Calculated properties

harmonic transition-state theory on r²SCAN+rVV10//rev-vdW-DF2 predicts that the reaction HCOOH* → COOH* + H* on Ru(0001) precovered with 5.9 CO per nm² (1.02 nm² cell) (remark: the same calculation in rev-vdW-DF2 missed its lab check on clean surfaces' barriers; the barrier may be too high, as the path starts above the reactants' lowest state; any barrier to entering the layer is left out) has a log10 of the reactive uptake coefficient at 300 °C, excluding site blocking by the layer of 0.0.

harmonic transition-state theory on RPBE//rev-vdW-DF2 predicts that the reaction HCOOH* → COOH* + H* on Rh(111) precovered with 1.3 hfac per nm² (1.57 nm² cell, hfac: hexafluoroacetylacetonate) (remark: any barrier to entering the layer is left out) has a log10 of the reactive uptake coefficient at 300 °C, excluding site blocking by the layer of -8.7.